{"formula": "vacuum-separated Hf0.5Zr0.5O2 (100) slab containing 6 cation planes and constructed from the non-centrosymmetric orthorhombic structure (space group Pca2_1)", "case": "polar axis c, Hf and Zr in alternate planes, 1×2 cell, bare, doped with 2 La for Hf and 1 O vacancy per 51 Å² cell, dopants in the second cation layer at the face with the lower vacuum level before doping", "xc": "r2SCAN on r2SCAN+rVV10 geometries", "remark": "the same calculation in r2SCAN+rVV10 missed its lab check; the doped film is only metastable with the dopants in the middle", "segregation energy from the film's middle (negative if favorable) [eV per La]": -0.113}
{"formula": "a free-standing (-111) film of 6 cation layers cut from monoclinic (P21/c) HfO2", "case": "bare, doped with 2 La for Hf and 1 O vacancy per 44 Å² cell, dopants in the outermost cation layer", "xc": "r2SCAN+rVV10", "remark": "this method missed its lab check", "segregation energy from the film's middle (negative if favorable) [eV per La]": -1.635}